{"formula": "CaZnF4", "sg": "P4/mmm, tetragonal", "xc": "HSE06@PBE", "calculated E_gap [eV]": 6.6}
{"formula": "In2Te5", "sg": "I4/m", "xc": "PBEsol", "calculated E_gap [eV]": 0.7}
{"formula": "Hg2SeTe(110) surface", "sg": "Pmc2_1, orthorhombic", "case": "3.9-Å-thick slab", "xc": "HSEsol", "calculated E_gap [eV]": 1.6}
{"formula": "GaTeCl", "sg": "Pnnm, orthorhombic", "case": "nanosheet, 1 layer thick", "xc": "PBE+D3(BJ)", "calculated E_gap [eV]": 2.3}
{"formula": "LiAlO2(001) surface", "sg": "P4_12_12, tetragonal", "case": "6.3-Å-thick slab", "xc": "revTPSS", "calculated E_gap [eV]": 4.0}
{"formula": "Mg2CdO3(010) surface", "sg": "Immm, orthorhombic", "case": "4.4-Å-thick slab", "xc": "HSE06@PBE", "calculated E_gap [eV]": 3.2}
{"formula": "TiSSe", "sg": "P3m1, trigonal", "case": "nanosheet, 2-layer", "xc": "vdW-DF", "calculated E_gap [eV]": 0.0}
{"formula": "Li4AlTaO6(010) surface", "sg": "Amm2, orthorhombic", "case": "10.3-Å-thick slab", "xc": "vdW-DF-C09", "calculated E_gap [eV]": 3.2}
{"formula": "PtAg(11-20) surface", "sg": "P-6m2, hexagonal", "case": "4.2-Å-thick slab", "xc": "PBEsol+SOC", "calculated E_gap [eV]": 0.0}
{"formula": "Al3InO6", "sg": "Pc, monoclinic", "xc": "HSE06@PBE", "calculated E_gap [eV]": 5.2}
{"formula": "Y6Cd2AlGaS14", "sg": "P3, trigonal", "xc": "HSE06", "calculated E_gap [eV]": 3.2}
{"formula": "CdPbSSe(11-20) surface", "sg": "R3m, rhombohedral", "case": "8.1-Å-thick slab", "xc": "PBE", "calculated E_gap [eV]": 1.5}